DFT results

crystal & space group & case & functional & remark & electron effective mass [mₑ] \\
\hline
ordered MoSe$_{0.5}$Te$_{1.5}$ & P3m1 & +0.75% biaxial strain parallel to (0001) & DFT-LDA & doubtful & 0.85 \\
GeSi$_2$O$_6$ & C2 & +0.5% biaxial strain parallel to (100) & r²SCAN & - & 0.53 \\
HfGe$_4$SiN$_8$ & C2/m & - & GLLB-SC & - & 0.20 \\
Al$_3$BP$_4$ & Cm & - & GGA-PBEsol & - & 0.32 \\
GeSi3O8 & C2/m & - & r²SCAN & - & 0.48 \\
Ge$_2$SbS$_2$I$_3$ & Cmcm & external pressure of 0.5 GPa & GGA-PBEsol & - & 0.21 \\
HfSnSe4 & P-3m1 & -0.8% biaxial strain in the (0001) plane & PBE+D3(BJ) & doubtful: the gap is so narrow that the bands may be inverted & 0.35 \\
Ta$_2$O$_5$ & Cmmm & -1.6% biaxial strain parallel to (001) & SCAN & doubtful & 0.40 \\
La2TiBiO6 & R3 & - & GGA-PBE & doubtful & 6.26 \\
HgSO4 & F-43m & - & GGA-PBE & - & 0.44 \\
ZrCl$_4$ & P2/c & - & GGA-PBE & doubtful & 3.17 \\
Ga3Al2As5 & I-4m2 & - & GGA-PBE & - & 0.05 \\
LaSc$_3$O$_6$ & R3 & - & PW91 & doubtful & 4.29 \\
Pb2HfSnO6 & P4/mmm & at 15 GPa & GGA-PBEsol & - & 0.26 \\
Zn$_6$SSe$_3$Te$_2$ & P3m1 & external pressure of 4.5 GPa & PW91 & - & 0.11 \\
MoSeTe & P6$_3$mc & - & vdW-DF-cx & - & 0.55 \\